Computed values

formula & symmetry & system & method & remark & result \\
\hline
tetragonal GeO₂ & - & Taᵢ defect, using elemental reference phases for the atomic chemical potentials & rev-vdW-DF2 with HSE06 band edges & a lower state may be missing; an unsure finite-size correction; not checked against measurements & formation energy with Fermi level in mid gap 0.77 eV; most stable charge with Fermi level in mid gap 5 e \\
In-Ga-Zn oxide (amorphous, 1:1:4 metal atomic ratio) & - & O atom (bonded to 4 Zn; 3.36 Å from the defect) at interstitial H (charge -1; as H on metal; nearest metals Zn at 1.7 Å, Zn at 1.8 Å, Zn at 2.4 Å, Zn at 2.6 Å and Zn at 2.6 Å) & HSE06 on r2SCAN geometries & such values missed their lab check; a learned potential made the glass; usually not the lowest form at this charge & quadrupole coupling C_Q of ¹⁷O -2.71 MHz \\
gas-phase reaction Ga(OAc) → Ga + OAc & - & - & ωB97M(2)//PBE0-D3(BJ) & not checked against measurements & bond dissociation enthalpy at 298 K 460.2 kJ/mol \\
the aqueous oxidation of the Si-Si bond of Si(SiH3)(NH2)(OH)-SiH3 (a cluster model of silicon with nitrogen) by HO2⁻ & - & 3 further explicit waters, etchant at 1 mol/L, multistep oxidation & ωB97M-V/C-PCM//B3LYP-D4 & this method missed its lab check & Gibbs energy of the reactant complex relative to the separated reactants (25 °C) -5.4 kJ/mol; Gibbs energy of the first transition state relative to the separated reactants (Si-O forms, 25 °C) 18.7 kJ/mol; Gibbs energy of the intermediate relative to the separated reactants (adduct, 25 °C) -2.2 kJ/mol; Gibbs energy of the second transition state relative to the separated reactants (Si-O forms, Si-Si breaks, O-O breaks and H transfer, 25 °C) 12.6 kJ/mol; Gibbs energy of the product complex relative to the separated reactants (25 °C) -551.7 kJ/mol \\
gas-phase dissociative ionization e⁻ + TaCl4(acac) → TaCl4⁺ + acac + 2 e⁻ & - & acac: acetylacetonato & PBE0-D3(BJ)//ωB97X-D3(BJ) & not checked against measurements & thermochemical threshold energy at 0 K 11.40 eV \\
reactant complex of the gas-phase silylation Cu(iPr-amd) + Si2H6 → Cu(SiH3) + SiH3N(C(CH3)(NCH(CH3)2))(CH(CH3)2) & - & singlet; iPr-amd: N,N'-diisopropylacetamidinate & ωB97M-V//ωB97X-D3(BJ) & not checked against measurements & enthalpy at 298 K relative to the separated reactants -98.5 kJ/mol \\
ZB GaAs & - & O_As defect, charge 0, spin 1/2, about C3v symmetry, nucleus: As with 4 Ga at 2.44 to 2.46 Å, 2.46 Å from the atom with the most spin, mean of 3 alike & HSE06 & this charge is never the stable one & quadrupole coupling eQVzz/h of ⁷⁵As 17.4 MHz; field-gradient asymmetry η 0.50; net spin on the atom (in its Voronoi cell) 0.053 electrons; net s spin on the atom (in its PAW sphere) 0.004 electrons; net p spin on the atom (in its PAW sphere) 0.020 electrons; net d spin on the atom (in its PAW sphere) 0.002 electrons \\
TiO₂ with a rutile-type crystal structure & - & (110) film clamped to the lattice of RuO2, space group Cmm2, the ideal rutile cell's axes a ≤ b & LDA & the same calculation in PBEsol on the r2SCAN+rVV10 structure missed its lab check & optical permittivity along a 7.60; optical permittivity along b 7.60; optical permittivity along c 8.04 \\
elementary step AlH₃Cl* + * → AlH₂Cl* + H* on Al₃Ta(110) with Al termination & - & - & r2SCAN+rVV10//rev-vdW-DF2 & this method puts whole depositions too far uphill & reaction energy (each species adsorbed separately) 0.09 eV \\
ZrSiO₄ & I4₁/amd, #141 & Zn_Zr defect & HSE06 & a further charge may be stable & highest stable charge 0.00 e; lowest stable charge -2 e \\
dissociative electron attachment to gas-phase ZnH(OH) yielding H⁻ and Zn(OH) & - & - & PBE0-D3(BJ)//ωB97X-D3(BJ) & not checked against measurements & thermochemical threshold energy at 0 K 2.74 eV \\
gas-phase reaction CH2F2 → CHF2 + H & - & - & PBE0-D3(BJ) & - & C-H distance to the leaving ligand in the reactant 1.092 Å; total Wiberg-Mayer bond order to the leaving ligand 0.92; relaxed force constant of the bond that breaks 525 N/m; Bader charge on the leaving ligand in the reactant 0.05 e; electronic dissociation energy to unrelaxed fragments 446 kJ/mol \\
gas-phase reaction TeHMe → Te + CH4 & - & - & CCSD(T)//PBE0-D3(BJ) & not checked against measurements; the products need a change of spin & activation enthalpy at 298 K (one step) 167.7 kJ/mol \\
Si(100)-2×1 with the dangling bond of every dimer atom saturated by one H & - & etch step (*O)(*Si)(*SiH)SiH + HCl(g) → (*O)(*SiH)SiHCl + *SiH (HCl breaking the Si-Si back bond; O inserted in one of its back bonds), cell area 1.18 nm² & r2SCAN+rVV10 & - & zero-point correction to the activation barrier (from the adsorbed state) -0.01 eV; zero-point correction to the transition-state energy (relative to the separated reactants) 0.02 eV; zero-point correction to the adsorption energy before reaction 0.03 eV; zero-point correction to the reaction energy (from the separated reactants to the product) 0.07 eV \\
Ge-Ge cleavage by OH⁻(aq) in SiGe modeled as the Ge(SiH₃)₂(OH)-GeH₃ cluster & - & 3 additional explicit water molecules, 1 M etchant, associative mechanism & ωB97M-V/C-PCM//B3LYP-D4 & this method missed its lab check; ωB97M-V's barriers for Ge and SiGe are far above those from measured etch rates & Gibbs energy barrier at 25 °C (largest rise from the reactants or any minimum reached first) 82.3 kJ/mol; log10 of the Eyring rate per bond in s⁻¹ (25 °C, 1 mol/L of etchant) -1.6 \\
zinc-blende Si₀.₅Ge₀.₅ & - & P_Ge-Oᵢ pair, chemically ordered alloy, most stable configuration at every charge state & DD-r2SCAN & not checked against measurements & lowest principal value of the elastic dipole (positive if it expands the crystal) (charge +1, Fermi level at the valence band top) -0.5 eV; middle principal value of the elastic dipole (positive if it expands the crystal) (charge +1, Fermi level at the valence band top) -0.5 eV; highest principal value of the elastic dipole (positive if it expands the crystal) (charge +1, Fermi level at the valence band top) 12.7 eV \\
amorphous ternary oxide containing gallium and zinc in a mole ratio of 5 to 1 & - & O atom (bonded to 3 Ga; to 4 Ga without the defect; 2.73 Å from the defect) at an O vacancy (charge +2; the missing O was bonded to 3 Ga and 1 Zn; nearest metals Ga at 2.1 Å, Ga at 2.3 Å, Ga at 2.8 Å, Zn at 2.9 Å and Ga at 3.1 Å) & LAK on r2SCAN geometries & such values missed their lab check; a learned potential made the glass; includes a lasting rearrangement of the glass & quadrupole coupling C_Q of ¹⁷O 2.30 MHz \\
grain boundary diffusion of Te along the Σ5 (210)[001] symmetric tilt grain boundary in fcc Ag & - & - & RPBE & the same calculation in r2SCAN missed its lab check; may depend on the cell's width & activation energy including any defect formation (along [001]) 0.50 eV; activation energy in the easiest direction minus the bulk's -0.48 eV; activation energy in the easiest direction minus the bulk's, plus the segregation energy -0.95 eV \\
In-Ga-Zn oxide (amorphous, 2:1:1 metal atomic ratio) & - & In atom (bonded to 6 O; 3.14 Å from the defect) at interstitial H (charge -1; as H on metal; nearest metals Ga at 1.9 Å, In at 2.0 Å, Zn at 2.5 Å, In at 3.0 Å and In at 3.1 Å) & r2SCAN & such values missed their lab check, which had only other elements; a learned potential made the glass; usually not the lowest form at this charge & quadrupole coupling C_Q of ¹¹⁵In -101 MHz; field-gradient asymmetry η 0.27 \\
amorphous HfO2 with 6.7 OH per nm² & - & acetylacetone (enol) adsorbed, 1.19 nm² cell & transition-state theory on ωB97M-V//r2SCAN+rVV10 & not checked against measurements; one patch of a glass that a learned potential made & Arrhenius activation energy of molecular desorption (250 °C) 1.39 eV; log10 of the rate constant of molecular desorption in s⁻¹ (150 °C) 1.4; log10 of the rate constant of molecular desorption in s⁻¹ (250 °C) 4.6; log10 of the rate constant of molecular desorption in s⁻¹ (350 °C) 6.7; log10 of the rate constant of molecular desorption in s⁻¹ (450 °C) 8.2 \\
δ-ZnCl2(100) & - & reaction Zn* + Cl* + HNMe2(g) → Zn(NMe2)* + HCl(g) at a top Zn atom (originally bonded to 4 Cl), 1.82 nm² cell & r2SCAN+rVV10 & not checked against measurements & reaction energy of the ligand's uptake 0.66 eV \\
Al(CH3)3 on mono-H-terminated Ge(100)-2×1 (one H per dimer atom) & - & not dissociated, surface concentration 0.78E14 cm-2 & HSE06-D3//r2SCAN+rVV10 & not checked against measurements & adsorption energy (against half a free Al2Me6 molecule) -0.18 eV \\
amorphous Si3N4 with 4.3 NH2 and 4.3 NH per nm² & - & Mo(CO)6 adsorbed, 1.16 nm² cell & transition-state theory on r2SCAN+rVV10 & not checked against measurements; one patch of a glass that a learned potential made; the slab has a lower form & Arrhenius activation energy of molecular desorption (250 °C) 0.44 eV; log10 of the prefactor of molecular desorption in s⁻¹ (250 °C) 16.8; log10 of the rate constant of molecular desorption in s⁻¹ (150 °C) 11.6; log10 of the rate constant of molecular desorption in s⁻¹ (250 °C) 12.6 \\
gas-phase reaction Ti(MeCp)(NMe2)3 → Ti(MeCp)H(NMe2)2 + MeN=CH2 & - & - & r2SCAN-D4//PBE0-D3(BJ) & not checked against measurements & reaction enthalpy at 298 K 178.2 kJ/mol \\